Cu2O [Pn-3m], Cl on O's site next to a vacancy of O, charge -1 by r2SCAN meta-GGA (remark: such values missed their lab check, which had only other elements) => initial-state contribution to the Cu 2p XPS binding-energy shift from the pristine crystal, averaged over 2 atoms 3.3 Å from the defect centre -0.92 eV, initial-state Cu 2p BE shift vs. pristine bulk (one atom, 3.4 Å from defect center) -0.76 eV